Simulation summary

crystal, space group, case, experiment, theory, remark, result
Zn3AlGaO6, Pm, -, -, LDA, -, directionally averaged hole effective mass (harmonic mean) 1.142 m₀; enthalpy of mixing ΔH_mix from the R3m end members Zn3Ga2O6 and Zn3Al2O6 0.905 meV per atom
hafnium tantalum selenide (HfTaSe4), C2/m, "2D sheet, 1 ML", -, PBE+D3(BJ), -, cleavage energy E_cl 0.53 J/m^2
LuLaTe6, Amm2, "sheet, 1 layer", -, PBE+D3(BJ), doubtful, work function Φ 4.80 eV
Sn2Si3C4Ge, Cm, -, -, r2SCAN, -, average DOS within approximately ±0.4 eV of the Fermi level 0.095 states/eV per atom
lutecium (Lu), P63/mmc, "(0001) slab, 13.7 Å thin film", -, MS2, doubtful: it includes the strain energy of another functional's geometry, surface energy γ 1.32 J/m^2
PtSeTe, P3m1, "neutral Pt-on-Te antisite (Pt_Te), 27-atom simulation cell", -, rev-vdW-DF2, -, average DOS within approximately ±0.4 eV of the Fermi level 0.327 states/eV per atom
lead tin sulfide (PbSnS2), Amm2, -, PbSnS2 (Pnma): optical gap 1.05 eV, HSE06@PBE, -, computed bandgap energy 1.07 eV
IrNiGaBi intermetallic, Pmn21, "(100) slab, 3.9 Å thin film", -, LDA, doubtful: it includes the strain energy of another functional's geometry, surface energy γ 1.15 J/m^2
lithium silver bismuth antimonide (Li4Ag2BiSb), P-4m2, -, -, MACE-MPA-0 (machine-learned potential), -, enthalpy of mixing ΔH_mix from the F-43m end members Li2AgBi and Li2AgSb 2.228 meV per atom
GeSiCSn, R3m, -, -, PET-OMAD-S (machine-learned potential), -, formation energy 0.34 eV/atom
SiGeC2, -, 2D sheet, -, revTPSS, -, ionisation energy 4.96 eV
InGaPSb(11-20) slab, R3m, 6.4 Å thin film, -, PBE, -, electron affinity χ 4.55 eV